Computed values

1. wurtzite germanium carbide, (0001) plane strained biaxially by -2.25%: PET-OMat-S (machine-learned potential) strain energy per atom 17.96 meV/atom, half-trace of the in-plane stress tensor (compression negative) -10.99 GPa
2. monoclinic C12H28NiP2Se4 in P21/c, monoclinic: HSE06 theoretical energy gap 3.00 eV
3. tetragonal BaLi2GeS4 in I-4, tetragonal: PBEsol mass per unit volume 2.904 g/cm^3, mean nearest-neighbor separation 2.403 Å [measured: BaLi2GeS4 (tetragonal, I-42m): density = 3.303 g/cm³ (X-ray density)]
4. Cr5Si in P-3m1: MACE-MPA-0 (machine-learned potential) heat of formation -0.11 eV/atom
5. orthorhombic Cd2Pb3Sn3S8 in Pmm2, orthorhombic, uniaxial strain ∥ [100]: +1.5%: HSE06 theoretical energy gap 0.20 eV
6. LaAsS4 in I41/a: mBJ theoretical direct band gap 1.326 eV
7. monoclinic Sc6CN2 in C2/m, monoclinic: MACE-MPA-0 (machine-learned potential) (remark: without LO-TO splitting) highest optical phonon frequency at Γ 492 cm-1
8. rhombohedral Pb4CdS2Se3 in R-3m, rhombohedral, constrained to the Pb4MgS2Se3 lattice: PBEsol theoretical direct band gap 0.286 eV
9. rhombohedral Pb5Si8C in R3m, rhombohedral, constrained to the Sn5Si8C lattice: PBEsol N(E) within ~0.4 eV of EF 0.356 states/eV per atom
10. rhombohedral Sc5CuSe6S2 in R3m, rhombohedral: PBEsol direction-averaged hole mass mh (harmonic mean) 0.947 m_0
11. monoclinic In2Ga4Te5Se in Cm, monoclinic, (010) plane strained biaxially by -1.5%: r2SCAN+D3(BJ) theoretical energy gap 1.09 eV
12. trigonal CaSnTeO6 in P312, trigonal, uniaxial strain ∥ [1-100]: +1%: RS-DDH theoretical energy gap 5.64 eV
13. tetragonal Ge2W in I4/mmm, tetragonal: HSE03 theoretical energy gap 0.00 eV
14. TaPtSe4 in P-3m1, P-3m1 order with 50% unlike pairs: MS-B86bl (remark: doubtful: it includes the strain energy of another functional's geometry) energy relative to the P-3m1 ordering with 0% unlike pairs 72.98 meV/atom
15. orthorhombic Ba2SrTi3O9 in Amm2, orthorhombic: LDA (remark: doubtful) direction-averaged hole mass mh (harmonic mean) 1.189 m_0
16. tetragonal AgNaIn2S4 in I-42m, tetragonal: r2SCAN electron band mass 0.21 m_0
17. tetragonal CsNa2PO4 in I-42m, tetragonal, constrained to the CsNa2VO4 lattice: PBEsol elastic stiffness c33 50.66 GPa, elastic stiffness c44 17.47 GPa, Hill-averaged Poisson ratio 0.265, speed of sound (longitudinal, polycrystalline) 4.196 km s⁻¹, transverse acoustic velocity vT in polycrystalline form 2.372 km s⁻¹, θD from elastic constants 308.1 K
18. rhombohedral NaLi2CrF6 in R-3, rhombohedral: PBEsol+SOC net spin moment 0.30 μB/atom
19. rhombohedral PbZrN2 in R-3m, rhombohedral: SevenNet-0 (machine-learned potential) lowest zone-center optical phonon frequency (negative if imaginary) -131.8 cm-1
20. cubic dicobalt silicide in Fm-3m, cubic: HSEsol N(E) within ~0.2 eV of EF 0.630 states/eV per atom, spin polarization near the Fermi level -30.52 %, largest on-site spin moment 0.317 μB
21. tetragonal Sc2LiCu2 in I4/mmm, tetragonal: PBEsol mean atomic volume 17.0 Å^3/atom
22. Ga2Al3N4P in I-4m2: PET-OMAD-S (machine-learned potential) elastic stiffness c44 111.5 GPa, Hill-averaged Poisson ratio 0.290, Vickers hardness (empirical model) 11.79 GPa, speed of sound (longitudinal, polycrystalline) 7.950 km s⁻¹, transverse acoustic velocity vT in polycrystalline form 4.323 km s⁻¹, θD from elastic constants 623.4 K
23. monoclinic In2AlGa5P6As2 in Pm, monoclinic: HSE06 theoretical direct band gap 1.721 eV
24. rhombohedral Cd4ZnO5 in R3m, rhombohedral, at 8 GPa: r2SCAN a 3.402 Å, unit cell dimension c 43.54 Å, mass per unit volume 6.792 g/cm^3, mean nearest-neighbor separation 2.080 Å, distance from cadmium to the closest atom in its first coordination shell 2.134 Å, first-shell Cd bond distance (max.) 2.160 Å
25. hexagonal YZn2Al in P63/mmc, hexagonal, constrained to the YPd2Al lattice: r2SCAN mean nearest-neighbor separation 2.705 Å, ⟨d⟩ from the Zn site to its 11 NNs 2.876 Å
26. monoclinic CBr3F3Ge in C2/m, monoclinic, at 2 GPa: optB88-vdW electron band mass 1.48 m_0
27. monoclinic SnSi5N8 in Pm, monoclinic, +6.75% [010]/[001] shear strain: r2SCAN absorption edge at α = 10 μm⁻¹ 4.850 eV, reflectance R at λ = 589 nm 12.74 %, 589 nm refractive index 2.110, k (589 nm) 0.000, 193 nm refractive index 2.520, k (193 nm) 0.443
28. tetragonal Pb3Ti2O5F4 in I4/mmm, tetragonal, at 4 GPa: r2SCAN a 3.883 Å, unit cell dimension c 23.16 Å, mass per unit volume 8.305 g/cm^3, mean nearest-neighbor separation 2.150 Å, distance from oxygen to the closest atom in its first coordination shell 1.922 Å, first-shell O bond distance (max.) 1.942 Å
29. orthorhombic PbH3BrClF in Pnma, orthorhombic: HSE06+D3(BJ) mean atomic volume 21.1 Å^3/atom
30. tetragonal VRh2 in I4/mmm, tetragonal, constrained to the CrRh2 lattice: r2SCAN N(E) within ~0.2 eV of EF 1.025 states/eV per atom, Fermi-surface average of vF 4.385 10⁵ m/s, GH 111.3 GPa, E_Hill 298.0 GPa, elastic stiffness c11 519.8 GPa, elastic stiffness c12 142.2 GPa
31. monoclinic C2H6Mg in P21/c, monoclinic: rVV10 electron band mass 0.47 m_0
32. orthorhombic GeSi5C5Sn in Pmm2, orthorhombic: PBEsol heat of formation 0.15 eV/atom